First-principles data

We ran HSE06 on antisite N on the B sublattice in cubic BN (charge -1, spin 1/2, about Cs symmetry, nucleus: B with 4 N at 1.48 to 1.58 Å, 1.48 Å from the atom with the most spin, mean of 2 alike) (remark: in a test radical the isotropic part was over 25% off the all-electron value) and found that its isotropic ¹¹B hyperfine coupling constant is -13.6 MHz and its b(¹¹B) (A∥ = a + 2b) is 2.12 MHz.